Task: estimate the PBEsol on r²SCAN geometries result for interstitial Zr in amorphous Si$_{3}$N$_{4}$ (charge +2, Fermi level at mid-gap, mean over cells' lowest sites) (remark: not checked against measurements; a learned potential made the glass; the guest binds to a flaw of the glass in some cells).
Answer: solution energy referenced to bulk Zr 0.13 eV and solution energy with a gas-phase Zr atom as reference -6.66 eV

Q: What does r²SCAN+rVV10 on r²SCAN geometries give for interstitial Rh in amorphous TiSi$_{2}$O$_{6}$ (charge +1, Fermi level at mid-gap, mean over cells' lowest sites) (remark: not checked against measurements; a learned potential made the glass; the glass settled further in some cells)?
A: The solution energy referenced to bulk Rh is 1.81 eV and the solution energy with a gas-phase Rh atom as reference is -3.98 eV.

Q: What does PBEsol on r²SCAN geometries give for the Cd$_{V}$ defect in divanadium nitride (V$_{2}$N) (P-31m) (remark: not checked against measurements)?
A: The defect formation energy of dissolved Cd, chemical potentials fixed by bulk Cd and bulk V is 4.38 eV.

Q: What does optB86b-vdW on r²SCAN geometries give for the Zr$_{Si}$ defect in tantalum disilicide (TaSi$_{2}$) (P6$_{2}$22) (rich limits set by the pure elements or spontaneous vacancies, ignoring other compounds) (remark: not checked against measurements)?
A: The heat of solution of bulk zirconium at the Ta-rich limit is 1.17 eV and the heat of solution of bulk zirconium at the Si-rich limit is 1.85 eV.

Task: estimate the PBEsol on rescaled r²SCAN geometries result for interstitial S in WN (Pm-3m) (most stable site, S takes a site of N and pushes that atom out, S next to 4 W and 8 N, host N displaced off the lattice sites, S taken from S2 gas) (remark: not checked against measurements; the lowest interstitial has a host atom off its site, which may take a high barrier to reach; in the undisturbed crystal it would dissolve less, bind to vacancies more strongly and perhaps move faster).
Answer: solution energy without ZPE correction 2.02 eV and E$_{sol}$ incl. r2SCAN ZPE 2.08 eV

Task: estimate the RPBE on r²SCAN geometries result for the Hf$_{Ta}$ defect in tantalum hemicarbide (Ta$_{2}$C) (P-3m1) (remark: not checked against measurements).
Answer: defect formation energy of dissolved Hf, chemical potentials fixed by bulk Hf and bulk Ta 0.04 eV

Task: estimate the optB86b-vdW on r²SCAN geometries result for the W$_{i}$ defect in tantalum mononitride (TaN) (P-62m) (remark: not checked against measurements; may not be converged with the cell's size).
Answer: solution energy of W relative to bulk W 9.97 eV

Q: What does r²SCAN+rVV10 give for one triplet O2 molecule in non-crystalline TiO$_{2}$ (at one cell's lowest site, centred 2.29 Å from the nearest atom of the undisturbed glass, closest contact O to O 2.48 Å) (remark: not checked against measurements; a learned potential made the glass; bonds of the glass change; the search can miss sites where the gas takes an electron or reacts)?
A: The solution energy E$_{sol}$ (gas-phase reference, negative = bound) is 0.88 eV and the change in zero-point energy on dissolution is 0.06 eV.

Q: What does RPBE on r²SCAN geometries give for the Cu$_{Au}$ defect in purple gold (AuAl$_{2}$) (Fm-3m) (remark: not checked against measurements)?
A: The defect formation energy of dissolved Cu, chemical potentials fixed by bulk Cu and bulk Au is 0.80 eV.

Q: What does RPBE on r²SCAN geometries give for the Os$_{Ru}$ defect in ruthenium aluminide (RuAl) (Pm-3m) (remark: not checked against measurements)?
A: The defect formation energy of dissolved Os, chemical potentials fixed by bulk Os and bulk Ru is 0.55 eV.

Task: estimate the HSE06 on r²SCAN geometries result for interstitial Ni in amorphous La$_{2}$Hf$_{2}$O$_{7}$ (charge -1, Fermi level at mid-gap, mean over cells' lowest sites) (remark: not checked against measurements; a learned potential made the glass; charge or spin leaves the guest in some cells).
Answer: solution energy with a gas-phase Ni atom as reference -0.16 eV

Q: What does r2SCAN meta-GGA give for C at a vacancy trap on the N sublattice of Ta$_{4}$N$_{5}$ (I4/m) (the lowest of the inequivalent N sites, C next to 5 Ta, including the vacancy's formation, C taken from CH4 with release of H2, removed N referred to the pure element) (remark: not checked against measurements)?
A: The solution energy without ZPE correction is 2.58 eV and the ZPE-corrected solution energy is 2.03 eV.

Q: What does r2SCAN meta-GGA give for interstitial Sb in RhSi (Pnma) (remark: not checked against measurements; it pushes an atom of Si off its site)?
A: The solution energy of Sb relative to bulk Sb is 3.52 eV.

Task: estimate the PBEsol on r²SCAN geometries result for the Ta$_{Al}$ defect in Al$_{3}$Ru$_{2}$ (I4/mmm) (the lowest of the inequivalent sites) (remark: not checked against measurements).
Answer: defect formation energy of dissolved Ta, chemical potentials fixed by bulk Ta and bulk Al -0.17 eV

Q: What does PBEsol on r²SCAN geometries give for the Sn$_{i}$ defect in dimolybdenum carbide (Mo$_{2}$C) (Pbcn) (remark: not checked against measurements)?
A: The solution energy of Sn relative to bulk Sn is 7.54 eV.

Task: estimate the PBEsol on r²SCAN geometries result for the Ga$_{Ir}$ defect in iridium monosilicide (IrSi) (Pnma) (rich limits set by the pure elements or spontaneous vacancies, ignoring other compounds) (remark: not checked against measurements).
Answer: heat of solution of bulk gallium at the Ir-rich limit 1.24 eV and heat of solution of bulk gallium at the Si-rich limit -0.22 eV

Task: estimate the PBEsol on r²SCAN geometries result for Mn on Al's site in RhAl (Pm-3m) (remark: not checked against measurements).
Answer: defect formation energy of dissolved Mn, chemical potentials fixed by bulk Mn and bulk Al 1.57 eV

Task: estimate the r2SCAN meta-GGA result for interstitial Co in amorphous TeO$_{2}$ (charge -1, Fermi level at mid-gap, mean over cells' lowest sites) (remark: not checked against measurements; a learned potential made the glass; charge or spin leaves the guest in some cells).
Answer: solution energy referenced to bulk Co 0.80 eV and solution energy with a gas-phase Co atom as reference -3.83 eV

Task: estimate the r2SCAN meta-GGA result for interstitial Br in Ni2Si (Pnma) (most stable site, Br takes a site of Si and pushes that atom out, Br next to 9 Ni and 1 Si, host Si/Ni displaced off the lattice sites, Br taken from HBr with release of H2) (remark: not checked against measurements; the whole cell distorts with the interstitial, so it may depend much on the cell's size; the small cell strains the interstitial, raising its energy).
Answer: solution energy without ZPE correction 8.10 eV and ZPE-corrected solution energy 8.10 eV

Q: What does r²SCAN+rVV10 on r²SCAN geometries give for an excess Fe atom dissolved in fluorosilicate glass (SiOF) at 7% F (charge 0, mean over cells' lowest sites) (remark: not checked against measurements; the glass is a bond-switching model)?
A: The solution energy referenced to bulk Fe is 3.50 eV and the solution energy with a gas-phase Fe atom as reference is -1.39 eV.

Task: estimate the optB86b-vdW on r²SCAN geometries result for Mn on C's site in Ti3SiC2 (P63/mmc) (remark: not checked against measurements).
Answer: dissolution energy of Mn with bulk Mn and diamond as reference states 5.18 eV

Task: estimate the r2SCAN meta-GGA result for an extra Mo atom in amorphous TeO2 (charge +6, Fermi level at mid-gap, mean over cells' lowest sites) (remark: not checked against measurements; a learned potential made the glass).
Answer: solution energy referenced to bulk Mo -0.31 eV and solution energy with a gas-phase Mo atom as reference -5.92 eV

Task: estimate the PBEsol on r²SCAN geometries result for the Rh$_{Si}$ defect in pentatitanium trisilicide (Ti$_{5}$Si$_{3}$) (P6$_{3}$/mcm) (rich limits set by the pure elements or spontaneous vacancies, ignoring other compounds) (remark: not checked against measurements).
Answer: heat of solution of bulk rhodium at the Ti-rich limit -0.87 eV and heat of solution of bulk rhodium at the Si-rich limit 1.37 eV

Task: estimate the r²SCAN+rVV10 on r²SCAN geometries result for an extra magnesium atom in amorphous SiOₓ where x = 1.75 (charge 0, mean over cells' lowest sites) (remark: not checked against measurements; the glass is a bond-switching model).
Answer: solution energy referenced to bulk Mg 0.67 eV and solution energy with a gas-phase Mg atom as reference -1.14 eV

Q: What does r2SCAN meta-GGA give for an extra Co in BPSG doped at 3 B and 2 P per 14 Si (charge +1, Fermi level at mid-gap, mean over cells' lowest sites) (remark: not checked against measurements; the glass is a bond-switching model)?
A: The solution energy referenced to bulk Co is 1.71 eV and the solution energy with a gas-phase Co atom as reference is -2.92 eV.

Q: What does PBEsol on r²SCAN geometries give for an extra Ag atom in amorphous GeSe2 (charge +1, Fermi level at mid-gap, mean over cells' lowest sites) (remark: not checked against measurements; a learned potential made the glass; the guest binds to a flaw of the glass in some cells; the glass settled further in some cells)?
A: The solution energy referenced to bulk Ag is 0.15 eV and the solution energy with a gas-phase Ag atom as reference is -2.94 eV.

Task: estimate the r2SCAN meta-GGA result for an extra Pb atom in OSG (SiCOH) in which one quarter of the bridges are CH$_{2}$ (charge +2, Fermi level at mid-gap, mean over cells' lowest sites) (remark: not checked against measurements; the glass is a bond-switching model).
Answer: solution energy referenced to bulk Pb 3.51 eV and solution energy with a gas-phase Pb atom as reference 0.69 eV

Q: What does PBEsol on r²SCAN geometries give for the Cr$_{Ni}$ defect in nickel disilicide (NiSi$_{2}$) (Fm-3m) (remark: not checked against measurements)?
A: The defect formation energy of dissolved Cr, chemical potentials fixed by bulk Cr and bulk Ni is 0.60 eV.

Q: What does PBEsol on r²SCAN geometries give for the Ge$_{i}$ defect in TaTiN$_{2}$ (I4$_{1}$/amd) (an ordered alloy) (remark: not checked against measurements; it pushes an atom of N off its site)?
A: The solution energy of Ge relative to bulk Ge is 9.56 eV.

Q: What does optB86b-vdW on r²SCAN geometries give for the Pt$_{Hf}$ defect in hafnium diboride (HfB$_{2}$) (P6/mmm) (remark: not checked against measurements; may not be converged with the cell's size)?
A: The defect formation energy of dissolved Pt, chemical potentials fixed by bulk Pt and bulk Hf is 5.65 eV.

Task: estimate the RPBE on r²SCAN geometries result for the Hf$_{Nb}$ defect in niobium disilicide (NbSi$_{2}$) (P6$_{2}$22) (rich limits set by the pure elements or spontaneous vacancies, ignoring other compounds) (remark: not checked against measurements).
Answer: heat of solution of bulk hafnium at the Nb-rich limit 0.23 eV and heat of solution of bulk hafnium at the Si-rich limit -1.35 eV

Task: estimate the r²SCAN+rVV10 result for one HF molecule in non-crystalline GeS$_{2}$ (at one cell's lowest site, centred 3.04 Å from the nearest atom of the undisturbed glass, closest contacts H to S 2.14 Å and H to Ge 3.05 Å) (remark: not checked against measurements; a learned potential made the glass).
Answer: solution energy E$_{sol}$ (gas-phase reference, negative = bound) -0.46 eV and change in zero-point energy on dissolution 0.05 eV